Computed values

crystal, system, method, remark, energy of the final state relative to the neutral passivated site alone and a hole at the valence edge of Si0.75Ge0.25 [eV]
SiO2 on Si0.75Ge0.25(001) strained to Si, "Si dangling bond (backed by two Si and one Ge, a centre of the Pb family) near the interface, 0.9 Å into the Si0.75Ge0.25 from interface 1, total charge +1, reaction: Si-H → bare Si + H in a nearby bond", HISS, one path at one site in one model; the products have a lower arrangement; the same calculation in HSE06 missed its lab check, 1.95